Simulation summary

* β-Si<sub>3</sub>N<sub>4</sub>(0001) (6.0 NH<sub>2</sub>/nm², 6.0 NH/nm²), surface N atom (bonded to H and Si, and to B of the adsorbate; donating an H bond to N; level with the adsorbate-free surface's top heavy atom) beside the adsorbed product of the step N-BCl2* + N2H4 → N-BCl(NHNH2)* + HCl (earlier: BCl3 binds at N-H and loses Cl as HCl), coverage 0.67 per nm²: r2SCAN on r2SCAN+rVV10 geometries (remark: the product may have lower forms) initial-state Bader charge of N (no core hole) -2.00 e, N Bader charge (core-hole state, incl. hole charge) -1.58 e